Crystal, Space group, Functional, Result
ScInGaAl₂N₅, "Cm, no. 8", PET-OMat-S (machine-learned potential), isotropic shear modulus μ (Hill approximation) 76.98 GPa; VRH-averaged elastic modulus E 197.9 GPa; ω_max(Γ) of the simulation cell 713.0 1/cm; energy relative to the composition-weighted average of In₂GaAl₂N₅ and Sc₂GaAl₂N₅ in their Imm2 forms -1.765 meV/atom; ν_VRH 0.286; longitudinal sound speed in the polycrystalline material 7.422 km s⁻¹
InAuSb₂, "R3m, no. 160", DFT (PBE), average volume per atom 33.0 Å³ per atom